Within DFT-PBEsol, the band of the bend of OH bonded to Si (mixed with the motion of the slab's own bonds; the 3rd highest in wavenumber of 3 such; one mode per cell) at the reacting site after the step O-H* + HfCp(NMe2)3 → O-Hf(C5H5)(NMe2)2* + HNMe2 on α-cristobalite SiO₂(101) with a single-silanol density of 4.9 nm⁻² (1.6 nm² cell) (remark: not checked against measurements; the product may have lower forms) is found to have an infrared intensity (per cell, field normal to the surface) of 3.1 km/mol.
Within DFT-PBEsol, the band of the umbrella of SiH3 bonded to Si (mixed with the umbrella of SiH3 bonded to Ge; one mode per cell) at the reacting site after the step Si2H6(g) → SiH3* + SiH3* (at neighbouring atoms of two dimers in one row (bare Si and bare Ge)) on H/Si(001)-(2×1) (fully covered apart from the reacting sites) (2.4 nm² cell) (remark: not checked against measurements; the product may have lower forms) is found to have an infrared intensity (per cell, field normal to the surface) of 170 km/mol.